Calculations on neutral H at an interstitial site in InGa₂P₃ (P3m1, no. 156) (supercell of 36 atoms) with TASK (remark: doubtful) yield a calculated largest gap near E_F of 1.120 eV. With HSE06 hybrid DFT, we obtain for MgBePbGeP₄ (I-4, no. 82) a calculated VBM–CBM gap of 1.18 eV. Calculations on Pd₃CuGa₂ (Ibam, no. 72) with DFT (PBEsol) yield an electronic DOS in a window of about ±0.4 eV centered on the Fermi energy of 0.262 states/eV per atom, a modulus of rigidity (Hill average) of 29.05 GPa, an aggregate Young's modulus Y (VRH) of 82.25 GPa, a Poisson's ratio from the Hill-averaged bulk and shear moduli of 0.415, a longitudinal wave velocity of the polycrystalline aggregate of 4.463 km s⁻¹ and a speed of sound (shear waves, polycrystal) of 1.698 km s⁻¹. With r2SCAN meta-GGA, we obtain for Pt substituting for Ga in rock-salt gallium nitride (1/27 substitution) a cell parameter a of 4.236 angstrom, a ⟨d⟩ from the doped site to its 6 NNs of 2.109 angstrom and a relative variation of the volume per atom of 1.341 %. Calculations on Ta substituting for Ti in Hf₂TiSiC₄ (P3m1, no. 156) (1/4 substitution) with PET-OMat-S (machine-learned potential) yield a substitution energy of -0.12 eV. With DFT (PBEsol), we obtain for a (100)-cut slab of Ba₂CdB₂O₆ (~8 Å thick, outermost Ba replaced by Pb) a calculated E_g^dir of 2.876 eV. Calculations on the (010) surface of Al5P4As (Cm) (3.9 Å film) with DFT (PBEsol) yield an electron affinity (EA) of 3.85 eV. Calculations on VPd₅(100) (Cmmm, no. 65) (5.8-Å-thick slab) with optPBE-vdW (remark: doubtful) yield a spin polarization around the Fermi energy of 51.62 %. With HSE06 hybrid DFT, we obtain for a neutral Se-on-In antisite in a sheet of InSe2 (24-atom cell) (remark: doubtful) a vacuum work function of 6.01 eV. With optB88-vdW, we obtain for neutral antisite Hf on the Al sublattice in Hf₂IrAl₃ (R-3m, no. 166) (supercell of 24 atoms) an electronic DOS in a window of about ±0.4 eV centered on the Fermi energy of 0.710 states/eV per atom. With DFT (PBEsol), we obtain for zinc aluminum selenide (Fd-3m, no. 227) a ρ_calc of 4.917 g/cc, a mean nearest-neighbour distance of 2.476 angstrom, a cell parameter a of 10.55 angstrom and a mean bond length at the Al site for 6-fold coordination of 2.549 angstrom. In experiments on it, the density is 4.84 g/cm³ (spinel, high-pressure phase, made at 4.5 GPa and 400 C, X-ray density) and a = 10.61 Å (spinel, high-pressure phase, made at 4.5 GPa and 400 C). With MACE-MPA-0+D3(BJ) (machine-learned potential), we obtain for As substituting for Cd in NaCl-type cadmium sulfide (1/27 substitution) a substitution energy of 1.10 eV.